First-principles data

Sr2GaHf2N5 (space group P3m1) by r²SCAN+rVV10 → density-of-states mass of the electrons 1.30 mₑ, electron mass in the lightest direction 0.39 mₑ, electron mass in the heaviest direction 1.11 mₑ, electrons' distance to the next band at their edge 0.91 eV, density-of-states mass of the holes 1.50 mₑ, hole mass in the lightest direction 0.56 mₑ
In<sub>3</sub>BS<sub>3</sub> (space group P2<sub>1</sub>/m) by r²SCAN → density-of-states mass of the electrons 1.34 mₑ, electron mass in the lightest direction 0.17 mₑ, electron mass in the heaviest direction 2.79 mₑ, electrons' distance to the next band at their edge 0.90 eV, density-of-states mass of the holes 1.59 mₑ, hole mass in the lightest direction 0.60 mₑ
La2Cd3Sn3O12 (space group P1) by r²SCAN → density-of-states mass of the electrons 0.30 mₑ, electron mass in the lightest direction 0.30 mₑ, electron mass in the heaviest direction 0.32 mₑ, electrons' distance to the next band at their edge 2.95 eV, density-of-states mass of the holes 3.02 mₑ, hole mass in the lightest direction 1.02 mₑ
Rb<sub>3</sub>VO<sub>4</sub> (space group I-42m) by r²SCAN → density-of-states mass of the electrons 0.84 mₑ, electron mass in the lightest direction 0.82 mₑ, electron mass in the heaviest direction 1.01 mₑ, electrons' distance to the next band at their edge 0.44 eV, density-of-states mass of the holes 9.14 mₑ, hole mass in the lightest direction 2.83 mₑ
Rb<sub>2</sub>LiInI<sub>6</sub> (space group Fm-3m) by r²SCAN+rVV10 → density-of-states mass of the electrons 0.26 mₑ, electron mass in the lightest direction 0.28 mₑ, electron mass in the heaviest direction 0.28 mₑ, electrons' distance to the next band at their edge 3.31 eV, density-of-states mass of the holes 4.60 mₑ, hole mass in the lightest direction 1.12 mₑ
Rb2InCrBr6 (space group P-1) by r²SCAN → density-of-states mass of the electrons 5.00 mₑ, electron mass in the lightest direction 1.79 mₑ, electron mass in the heaviest direction 18.37 mₑ, electrons' distance to the next band at their edge 0.08 eV, density-of-states mass of the holes 0.99 mₑ, hole mass in the lightest direction 0.48 mₑ
CrSBr (space group Pmmn) by r²SCAN+rVV10 → density-of-states mass of the electrons 3.46 mₑ, electron mass in the lightest direction 0.23 mₑ, electron mass in the heaviest direction 33.3 mₑ, electrons' distance to the next band at their edge 0.00 eV, density-of-states mass of the holes 0.87 mₑ, hole mass in the lightest direction 0.50 mₑ
K2Zr(BO3)2 (space group R-3m) by r²SCAN → density-of-states mass of the electrons 1.17 mₑ, electron mass in the lightest direction 0.99 mₑ, electron mass in the heaviest direction 1.85 mₑ, electrons' distance to the next band at their edge 0.78 eV, density-of-states mass of the holes 2.84 mₑ, hole mass in the lightest direction 1.24 mₑ